According to DFT-PBE, monoclinic TiZrGeSi3 (#5) has a DOS near E_F (about ±0.2 eV) of 0.361 states/eV per atom.
At the DFT-PBEsol level, hexagonal Mn-Bi compound MnBi (#194) (biaxially strained by -1.2% in the (0001) plane) shows a net magnetic moment μ of 1.7 μB/atom. In the lab, unstrained MnBi (P63/mmc) shows a saturation moment per atom of 1.98 μB (0 K).
At the DFT-PBEsol level, rhombohedral NaNbO3 (sodium niobium oxide) (#160) shows an average electronic part of the relative permittivity of 5.188, a zero-frequency electronic refractive index (directional average) of 2.278 and a refractive index difference n_e − n_o of -0.108.
At the DFT-PBEsol level, L12 Ni3Fe (#221) (uniaxial [111] strain of +1.5%) shows a DOS near E_F (about ±0.2 eV) of 0.712 states/eV per atom, an average Fermi velocity of 3.327 10⁵ m/s, a DOS spin polarization near E_F of -58.88 %, a largest local spin magnetic moment μ_spin of 2.872 μB, a strain-induced change in total energy of 2.533 meV atom⁻¹ and a uniaxial stress (+ tensile, − compressive) of 5.350 GPa. Experimentally, unstrained Ni3Fe (Cu3Au type, Pm-3m) has an ordered moment of 2.99 μB (for Fe, ordered state).